First-principles data

HSE06+D3(BJ)//r²SCAN+rVV10 gives Zn_2 on OH-covered monoclinic HfO$_2$(-111) (terminal OH: 2.3 nm⁻², bridging OH: 2.3 nm⁻²) (most stable configuration found, no reaction with the surface) (remark: the same calculation in r2SCAN+rVV10 missed its lab check) an E$_b$/n relative to isolated adatoms (positive = attractive) of 0.02 eV, an energy required to detach a single atom from the cluster onto the bare surface as an isolated adatom of 0.03 eV and an average binding energy per atom of the supported cluster, free-atom reference (positive = bound) of 0.43 eV.
r²SCAN+rVV10 gives a 4-atom Mg cluster on bare β-Si$_3$N$_4$(0001) (most stable configuration found, no reaction with the surface) (remark: this method missed its lab check; the intact adatom is only metastable; the surface is metastable, as it has a lower form) an E$_b$/n relative to isolated adatoms (positive = attractive) of -0.17 eV.